Simulation summary

According to LC-ωPBE-D3(BJ)/SMD//B3LYP-D4 with no outer waters, the aqueous conversion of [As(C2O4)(OH)2]⁻ (seesaw, singlet, ligand bound by 2 carboxyl O) to [AsO(C2O4)]⁻ (trigonal pyramidal, singlet, ligand bound by 2 carboxyl O) (balanced by liquid water; ligand, in any protonation state: oxalate) (remark: not checked against measurements) has a standard Gibbs energy change at 25 °C of 11.7 kJ/mol.